Calculated properties

At the rev-vdW-DF2 level, an ordered monolayer of the carboxylic acid C7H5F9O2 (R-COOH → RCOO* + ½ H2, R = 1H,1H,2H,2H-perfluorohexyl) on bare Ni(111) (2.4 molecules per nm², 1 per cell) shows a count of tail torsion angles in the gauche state of 0 per cell, an average number of bonds to the surface of 2 per molecule and an average O–Ni bond length (molecule–surface) of 1.94 Å. According to rev-vdW-DF2, an ordered monolayer of the amine C10H6F17N (R-NH2 → RNH2*, R = 1H,1H,2H,2H-perfluorodecyl) on bare GaN(10-10) (2.03 molecules per nm², 1 per cell) (remark: protons moved, so the layer isn't quite the equation's product) has a count of tail torsion angles in the gauche state of 0 per cell, an average number of bonds to the surface of 1 per molecule and an adsorbate–surface N–Ga bond length of 1.90 Å. According to rev-vdW-DF2, an ordered monolayer of the thiol C11H24S (R-SH → RS* + ½ H2, R = undecyl) on clean RuAl(110) surface (5.32 molecules per nm², 2 per cell) (remark: r2SCAN+rVV10's magnetism here may be an artefact) has a count of tail torsion angles in the gauche state of 0 per cell, an average number of bonds to the surface of 2 per molecule and an average S–Ru bond length (molecule–surface) of 2.35 Å. At the rev-vdW-DF2 level, an ordered monolayer of the carboxylic acid C12H25NO2 (R-COOH → RCOO* + ½ H2, R = 11-aminoundecyl) on (110) face of bare tantalum (4.35 molecules per nm², 1 per cell) (remark: a carboxylate has bent over, and binds through its carbon too) shows a count of tail torsion angles in the gauche state of 0 per cell, an average number of bonds to the surface of 9 per molecule, an average O–Ta bond length (molecule–surface) of 2.32 Å and an average C–Ta bond length (molecule–surface) of 2.50 Å.